According to r2SCAN+DMFT at 600 K with a fixed double counting, paramagnetic, La5Cu6 in Cmmm has a paramagnet's gap by DMFT of 0.0 eV, a mass enhancement by DMFT of 1.00, an electronic heat capacity coefficient γ by DMFT, per formula unit of 25.0 mJ/(mol K²), a largest instantaneous local moment along one axis by DMFT of 0.37 μB and a paramagnet's largest lasting local moment along one axis by DMFT of 0.01 μB.